Simulation summary

At the r2SCAN with HSE06 band edges level, Mo on V's site in columbite-type MgV2O6 [Pbcn] (remark: further charges may be stable) shows a (1+/0) level relative to the valence band maximum of 2.64 eV and a (1+/0) level's depth below the conduction band minimum of 0.92 eV.

According to r2SCAN, a disordered solid solution of Hf₀.₁₂₅Zr₀.₈₇₅SiO₄ [I4₁/amd] has an alloy formation energy relative to the end members of 0.1 meV atom⁻¹, a solid-solution interaction parameter W of 0.004 eV per shared site, a ρ of 4.92 g/cc and a departure of the cell volume from Vegard's law (positive if larger) of 0.0 %.

According to r2SCAN+rVV10, the (101) surface of As2SeS2 [P21/c] (ending in half a plane of As2S2 over AsSeS, from the bulk band edges) has an electron affinity (EA) of 4.36 eV.

At the r2SCAN level, a dilute O-on-N substitution (O(N)) in perovskite Ti₃AlN shows an E_sol at the solubility limit of 0.40 eV and a volume change ΔV of -0.4 Å³ per solute atom.

According to r2SCAN with HSE06 band edges, GeSiO4 [P3121] (remark: only lower bounds) has a p-type pinning energy E_pin(p) − E_VBM of 0.93 eV and an n-type Fermi-level limit below the conduction band edge of 0.25 eV.

At the r2SCAN+U level, Ca₂AlMoO₆(001) surface [P2₁/c] (terminated by half a layer of Ca₂O₂, with 2 O beneath, from the bulk band edges) shows an ionization energy of 3.08 eV.

According to r2SCAN, a dilute Y dopant in MnCu₃ [Pm-3m] (remark: it replaces Mn; with a chemical potential of -0.18 eV for the replaced atom) has a dissolution energy from the elemental solute of 0.74 eV.

At the r2SCAN+rVV10 level, the (0001) surface of KPrS2 [R-3m] (ending in half a plane of K over S) shows a surface formation energy of 0.62 J/m2.

At the r2SCAN level, the (001) surface of SmMg2H7 [P41212] (ending in half a plane of H over Mg, H, SmH3, H, Mg, 2 H, Mg, H, SmH3, H, Mg, 2 H, Mg, H, SmH3, H, Mg and 2 H) (remark: 4f levels left out) shows an occupied surface-state level above the bulk VBM of 0.28 eV and a mean tensile surface stress (τ_11 + τ_22)/2 of 0.0 N/m.

According to r2SCAN, Ir₃Si₄(100) surface [Pnma] (Si-terminated, with Ir beneath) has a work function φ of 4.69 eV.

At the HSE06 level, a Cl-on-O substitution (Cl(O)) in MoO₃ [Pna2₁] (crystallographic site 4a located at 0.25, 0.27, 0.04) (remark: further charges may be stable) shows a (1+/0) level relative to the valence band maximum of 2.71 eV and a (1+/0) level's depth below the conduction band minimum of 0.36 eV.

According to r2SCAN+rVV10, Sr₅As₂OS(101) surface [P4/mmm] (terminated by half a layer of Sr₂O, with Sr beneath) has a surface formation energy of 0.94 J/m2.

At the r2SCAN level, the neutral Mn vacancy (V(Mn)) in MnGa₄ [Im-3m] (in the manganese-rich limit) shows an E_form of 2.60 eV.

According to r2SCAN+rVV10 with HSE06 band edges, the I vacancy (V(I)) in Na₂B₁₂I₁₂ [P-1] (on the 2i (0.33, 0.49, 0.24) site) has a number of unpaired electrons in the +1 charge state of 0.00, a number of unpaired electrons in the 0 charge state of 1 and a number of unpaired electrons in the -1 charge state of 0.00.

At the DD-RSH-CAM level, Al on Si's site in Al2SiO5 [Pnnm] shows a (1+/0) level relative to the valence band maximum of 2.73 eV, a (1+/0) level's depth below the conduction band minimum of 6.66 eV, a (0/1-) level relative to the valence band maximum of 2.92 eV and a (0/1-) level's depth below the conduction band minimum of 6.48 eV.

According to r2SCAN+rVV10, MgHg₄Te₅(100) surface [I-4m2] (MgHg₄Te₅-terminated, with MgHg₄Te₅ beneath) has a surface formation energy of 0.30 J/m2.

According to HSE06, Ca₄Mn₂O₇(201) surface [Cmce] (CaO-terminated, with 2 O, Ca, Mn and O beneath, from the bulk band edges) has an ionization energy of 4.31 eV.

According to r2SCAN with HSE06 band edges, a Pb-on-Bi substitution (Pb(Bi)) in LuBiO₃ [C2/c] (under the most favorable growth conditions for the defect) (remark: further charges may be stable) has a formation energy with the Fermi level at midgap of 0.28 eV.

At the r2SCAN level, Ga(IO₃)₃(10-10) surface [P6₃] (O-terminated, with O, I and O beneath) shows an occupied surface-state level above the bulk VBM of 0.73 eV and a mean tensile surface stress (τ_11 + τ_22)/2 of 0.0 N/m.

According to r2SCAN+rVV10 with HSE06 band edges, interstitial H in CuAsO4 [C2/m] has a number of unpaired electrons in the +1 charge state of 0.00 and a number of unpaired electrons in the 0 charge state of 1.

According to r2SCAN with HSE06 band edges, Ba₃Si₄P₆ [P2₁/m] has a p-type pinning energy E_pin(p) − E_VBM of -0.19 eV and an n-type Fermi-level limit below the conduction band edge of -0.29 eV.

At the r2SCAN+U level, the (01-12) surface of MgCrF6 [R-3] (ending in F over 2 F) shows an outward relaxation of surface F atoms relative to the slab center of 0.07 angstrom.

At the HSE06 level, Cl on O's site next to Mg on Zn's site in wurtzite ZnO [P63mc] shows a pair binding energy for Fermi energy at the valence band edge (energy released on pairing) of -0.12 eV, a pair binding energy for Fermi energy at mid-gap (energy released on pairing) of -0.12 eV, a pair binding energy for Fermi energy at the conduction band edge (energy released on pairing) of -0.12 eV and a pair binding energy for neutral pair from neutral constituents (energy released on pairing) of -0.12 eV.

According to HSE06, a Na-on-Ca substitution next to a Na-on-Ca substitution (Na(Ca)–Na(Ca)) in fluorite CaF₂ has a pair binding energy for Fermi level at the host's own trapped hole's level (energy released on pairing) of 0.14 eV, a pair binding energy for Fermi energy at mid-gap (energy released on pairing) of -0.52 eV, a pair binding energy for Fermi energy at the conduction band edge (energy released on pairing) of -0.52 eV and a pair binding energy for neutral pair from neutral constituents (energy released on pairing) of 0.44 eV.